Q: What does r2SCAN+D4 give for orthorhombic K₂MgH₃F in #71 (under 4.5 GPa pressure)?
A: The static dielectric constant is 5.9.

Task: estimate the AM05 result for rhombohedral CsBrF₂ in #166.
Answer: cell volume per atom 32.5 Å³ per atom

Q: What does PET-OMat-S (machine-learned potential) give for tetragonal NiCu₄ in #87?
A: The highest phonon frequency at q = 0 for the cell used in the calculation is 259.1 cm-1.

Q: What does r2SCAN give for cubic Fr₂LaInI₆ in #225?
A: The formation energy per atom is -1.65 eV per atom.

Task: estimate the PBEsol result for trigonal Ba₂SH₂ in #164 (under 8 GPa pressure).
Answer: lowest Γ-point phonon frequency excluding acoustic modes (imaginary reported as negative) 84.14 cm-1, one-third of the trace of the high-frequency dielectric tensor 4.968, long-wavelength index of refraction (isotropic average) 2.229 and ne − no 0.014

Q: What does r2SCAN give for BaNi2P2 in I4/mmm (at 1.5 GPa)?
A: The volume change is -1.752 %.

Task: estimate the PET-OMAD-S (machine-learned potential) result for trigonal Cs₂AgRhCl₆ in #164 ((101̄0) in-plane biaxial strain of -2%).
Answer: cell volume per atom 27.5 Å³ per atom

Q: What does MACE-MPA-0 (machine-learned potential) give for L12 CrPd₃ (remark: not the ground state; without LO-TO splitting)?
A: The highest-frequency Γ mode without LO–TO splitting is 204 cm-1.

Task: estimate the HISS result for tetragonal Zn₂SnSiAs₄ in #121 (under 0.5 GPa pressure).
Answer: cell volume per atom 22.8 Å³ per atom

Q: What does PBEsol give for hexagonal K₂TiH₆ in #189?
A: The C13 is 10.52 GPa, the C33 is 120.0 GPa, the C44 is 20.22 GPa, the ν (Hill average) is 0.233, the polycrystalline longitudinal sound velocity is 5.913 km/s and the vt (polycrystal) is 3.489 km/s.

Task: estimate the r2SCANh result for ZrHf2O6 in Cm.
Answer: calculated Eg 5.39 eV

Task: estimate the LDA result for cubic lead metasilicate in #221 (remark: without LO-TO splitting).
Answer: highest-frequency Γ mode without LO–TO splitting 589 cm-1